DFT results

CH3Cl (space group No. 36); PET-OMat-S+D3(BJ) (machine-learned potential); atomic volume: 12.0 Å^3/atom
K2TlAsCl6 (space group No. 146); SevenNet-l3i5 (machine-learned potential); heat of formation: -1.31 eV per atom
InGaBSb3 (space group No. 44); GGA-PBEsol; K_0: 59 GPa
CsClF2 (space group No. 12); AFQMC; crystal binding energy relative to isolated atoms: 2.714 eV per atom
In6NP5 (space group No. 25); PET-OMat-S (machine-learned potential); minimum optical phonon frequency ω_min at the Γ point (imaginary modes negative): 47.49 cm⁻¹
Ta2AuZn intermetallic (space group No. 35); GGA-PBEsol; ρ(300 K): 23.6 uOhm cm
BaSrZnTeO6 (space group No. 216); r²SCAN (remark: without LO-TO splitting); highest Γ-point phonon frequency: 732 cm⁻¹
Mn3HgTe4 (manganese mercury telluride) (space group No. 1), +3% uniaxial strain along [010]; r²SCAN; maximum first-shell Hg–neighbour separation r_max: 2.861 Å; strain averaged over the two transverse directions: -0.944 %
BaAgCu (space group P-6m2); GGA-PBEsol; atomic volume: 25.9 Å^3/atom
PtPd2Au intermetallic (space group No. 123); HSEsol (remark: without LO-TO splitting); highest Γ-point phonon frequency: 213 cm⁻¹
ordered Al0.5In0.5Sc (space group No. 47), on the lattice of MgSc2In; HSE12s; minimum optical phonon frequency ω_min at the Γ point (imaginary modes negative): 114.2 cm⁻¹
CuCdAlTe3 (copper cadmium aluminum telluride) (space group No. 8); SCAN (remark: doubtful: it includes the strain energy of another functional's geometry); heat of formation: -0.40 eV per atom
ordered W0.5Mo0.5S1.5Se0.5 (space group No. 156), at 1 GPa; HSE06+D3(BJ); theoretical minimum direct band gap: 1.491 eV
Y2Ni2Ga (space group Immm), -0.75% biaxial strain in the (001) plane; HSE06; density of electronic states g(E) within roughly 0.2 eV on either side of the Fermi level: 0.440 states/eV per atom; strain energy E_s: 1.201 meV per atom; mean in-plane stress (negative in compression): -1.362 GPa
NaLi3Sr2Te4 (space group Cm); PET-MAD-S 1.6 (machine-learned potential); atomic volume: 30.2 Å^3/atom
Pd5AuCu2 (space group I4/mmm); MACE-MPA-0 (machine-learned potential); C44: 75.15 GPa; Poisson's ratio from the Hill-averaged bulk and shear moduli: 0.348; longitudinal wave speed c_L in a polycrystal: 4.197 km s⁻¹; shear sound speed (polycrystalline): 2.024 km s⁻¹; θ_D from the mean sound velocity: 274.7 K